Calculated properties

compound; system; theory; remark; initial-state Zn 1s core-level binding energy shift relative to the Zn average in the defect-free film [eV]; Zn 1s BE shift (initial state only, same atom, defective minus pristine) [eV]
non-crystalline In–Ga–Zn oxide with [In]:[Ga]:[Zn] = 3:1:2; "Zn atom (bonded to 4 O; 3.59 Å from the defect) at interstitial H (charge -1; as a hydroxyl; nearest metals Ga at 2.6 Å, In at 2.7 Å, In at 2.7 Å, Zn at 2.8 Å and Zn at 2.8 Å)"; r2SCAN; "not checked against measurements; a learned potential made the glass; metals trap two of the electrons, and in HSE06 such forms are almost never as stable as charge +1; includes a lasting rearrangement of the glass; without the cell's charged background, about 0.2 eV higher per unit of positive charge; with the core hole its sign may differ"; -0.33; 0.02
non-crystalline Ga-Zn oxide of metal composition Ga:Zn = 1:1; "Zn atom (bonded to 4 O; 2.62 Å from the defect) at interstitial H (charge +1; as a hydroxyl; nearest metals Zn at 2.4 Å, Zn at 2.4 Å, Zn at 2.6 Å, Ga at 2.7 Å and Zn at 2.7 Å)"; r2SCAN; "not checked against measurements; a learned potential made the glass; includes a lasting rearrangement of the glass; without the cell's charged background, about 0.2 eV higher per unit of positive charge; with the core hole its sign may differ"; -0.49; -0.12
non-crystalline Ga-Zn oxide of metal composition Ga:Zn = 1:5; "Zn atom (bonded to 4 O; 3.41 Å from the defect) at an O vacancy (charge +2; the missing O was bonded to 1 Ga and 3 Zn; nearest metals Zn at 2.3 Å, Zn at 2.4 Å, Zn at 2.5 Å, Ga at 3.1 Å and Zn at 3.4 Å)"; r2SCAN; "not checked against measurements; a learned potential made the glass; includes a lasting rearrangement of the glass; without the cell's charged background, about 0.2 eV higher per unit of positive charge; with the core hole its sign may differ"; -0.29; -0.13
non-crystalline In–Ga–Zn oxide with [In]:[Ga]:[Zn] = 1:4:1; "Zn atom (neighbours O at 1.91, 1.97, 2.02 and 2.13 Å; nearest metal In at 3.09 Å; 1.99 Å from the defect) at an O vacancy (charge +2; the missing O was bonded to 2 Ga and 1 Zn; nearest metals Zn at 2.0 Å, Ga at 2.4 Å, Ga at 3.0 Å, Zn at 3.5 Å and In at 3.6 Å)"; r2SCAN; "not checked against measurements; a learned potential made the glass; without the cell's charged background, about 0.2 eV higher per unit of positive charge; with the core hole its sign may differ"; 0.50; 1.04